First-principles data

Formula  Case  Theory  Remark  Result
amorphous In-Ga-Zn-O (In:Ga:Zn = 1:3:6)  Zn atom (bonded to 4 O; 2.31 Å from the defect) at interstitial H (charge +1; as a hydroxyl; nearest metals Zn at 2.3 Å, Zn at 2.4 Å, Zn at 2.8 Å, Zn at 2.9 Å and In at 2.9 Å)  HSE06 on r2SCAN geometries  such values missed their lab check; a learned potential made the glass; the sign means little, as η is near 1  ⁶⁷Zn quadrupolar coupling constant C_Q -15.6 MHz
a-Ga-Zn-O (cation ratio Ga:Zn = 1:5)  Zn atom (bonded to 5 O; 2.80 Å from the defect) at an O vacancy with one H 2.1 Å away (charge -1; as H on metal; the missing O was bonded to 1 Ga and 2 Zn; the metals nearest to the vacant site are Ga at 1.4 Å, Zn at 1.7 Å, Zn at 1.7 Å, Zn at 2.9 Å and Ga at 3.2 Å)  DFT-r2SCAN  such values missed their lab check; a learned potential made the glass; metals trap two of the electrons, and in HSE06 such forms are almost never as stable as charge +1  ⁶⁷Zn quadrupolar coupling constant C_Q 20.0 MHz; ηQ 0.36
a-Ga-Zn-O (cation ratio Ga:Zn = 2:1)  Zn atom (bonded to 4 O at 1.90 to 2.15 Å), non-defective cell, melt-quench realization 3  HSE06 on r2SCAN geometries  such values missed their lab check; a learned potential made the glass; the sign means little, as η is near 1  ⁶⁷Zn quadrupolar coupling constant C_Q 21.2 MHz
a-Ga-Zn-O (cation ratio Ga:Zn = 1:2)  Zn atom (bonded to 4 O at 1.93 to 2.08 Å), non-defective cell, melt-quench realization 6  DFT-r2SCAN  such values missed their lab check; a learned potential made the glass  ⁶⁷Zn quadrupolar coupling constant C_Q 24.5 MHz; ηQ 0.21
amorphous In-Zn oxide (In:Zn = 1:2)  Zn atom (bonded to 4 O at 1.90 to 2.20 Å), defect-free, quenched sample 3  HSE06 on r2SCAN geometries  such values missed their lab check; a learned potential made the glass  ⁶⁷Zn quadrupolar coupling constant C_Q -27.3 MHz
amorphous In-Zn oxide (In:Zn = 1:5)  Zn atom (bonded to 4 O; 3.57 Å from the defect) (the higher in coupling of 2 such) at an O vacancy (charge 0; the missing O was bonded to 1 In and 3 Zn; nearest metals Zn at 1.7 Å, Zn at 1.7 Å, Zn at 1.7 Å, In at 2.5 Å and In at 3.4 Å)  LAK on r2SCAN geometries  such values missed their lab check; a learned potential made the glass  ⁶⁷Zn quadrupolar coupling constant C_Q 34.0 MHz
amorphous InGaZnO4  Zn atom (bonded to 4 O; 3.79 Å from the defect) at an O vacancy with one H 4.0 Å away (charge -1; as H on metal; the missing O was bonded to 1 In, 1 Ga and 1 Zn; the metals nearest to the vacant site are Ga at 1.4 Å, In at 1.7 Å, Zn at 2.2 Å, Zn at 3.3 Å and In at 3.5 Å)  HSE06 on r2SCAN geometries  such values missed their lab check; a learned potential made the glass; metals trap two of the electrons, and in HSE06 such forms are almost never as stable as charge +1  ⁶⁷Zn quadrupolar coupling constant C_Q 17.6 MHz
amorphous In-Ga-Zn oxide (In:Ga:Zn = 2:1:3)  Zn atom (bonded to 4 O; 3.56 Å from the defect) at an O vacancy holding one H (charge -1; as H on metal; the missing O was bonded to 2 In and 1 Ga; nearest metals In at 1.9 Å, Ga at 1.9 Å, In at 2.4 Å, Zn at 2.6 Å and Zn at 3.3 Å)  LAK on r2SCAN geometries  such values missed their lab check; a learned potential made the glass; it may ionize in a larger cell; metals trap two of the electrons, and in HSE06 such forms are almost never as stable as charge +1; the sign means little, as η is near 1  ⁶⁷Zn quadrupolar coupling constant C_Q 13.1 MHz
amorphous In-Ga-Zn oxide (In:Ga:Zn = 2:1:1)  Zn atom (bonded to 4 O; 2.72 Å from the defect) at interstitial H (charge -1; as H on metal; nearest metals Ga at 1.6 Å, In at 2.6 Å, Ga at 2.7 Å, Zn at 2.7 Å and Ga at 2.8 Å)  DFT-r2SCAN  such values missed their lab check; a learned potential made the glass; usually not the lowest form at this charge  ⁶⁷Zn quadrupolar coupling constant C_Q 29.5 MHz; ηQ 0.24
a-In-Zn-O (cation ratio In:Zn = 1:1)  Zn atom (with a share of the trapped electrons; neighbours O at 1.93, 2.04 and 2.14 Å; nearest metal In at 2.77 Å; 3.76 Å from the defect) at interstitial H (charge -1; as a hydroxyl; nearest metals Zn at 2.5 Å, Zn at 2.7 Å, In at 2.8 Å, In at 2.8 Å and In at 3.0 Å)  HSE06 on r2SCAN geometries  such values missed their lab check; a learned potential made the glass; it may ionize in a larger cell; metals trap two of the electrons, and in HSE06 such forms are almost never as stable as charge +1  ⁶⁷Zn quadrupolar coupling constant C_Q 23.4 MHz; ηQ 0.72
amorphous In-Ga-Zn-O (In:Ga:Zn = 1:4:1)  Zn atom (bonded to 5 O; 3.68 Å from the defect) at an O vacancy holding one H (charge -1; as H on metal; the missing O was bonded to 3 Ga and 1 Zn; nearest metals Ga at 1.5 Å, Ga at 1.8 Å, Zn at 2.2 Å, Ga at 2.4 Å and Zn at 3.4 Å)  DFT-r2SCAN  such values missed their lab check; a learned potential made the glass; it may ionize in a larger cell; metals trap two of the electrons, and in HSE06 such forms are almost never as stable as charge +1  ⁶⁷Zn quadrupolar coupling constant C_Q 18.4 MHz; ηQ 0.45
a-Ga-Zn-O (cation ratio Ga:Zn = 1:1)  Zn atom (bonded to 4 O at 1.93 to 2.00 Å), non-defective cell, melt-quench realization 8  DFT-r2SCAN  such values missed their lab check; a learned potential made the glass  ⁶⁷Zn quadrupolar coupling constant C_Q 16.7 MHz; ηQ 0.81